{"compound": "AlBN2", "space_group": "P3m1", "method": "DFT (r2SCAN)", "formation energy [eV/atom]": -1.11}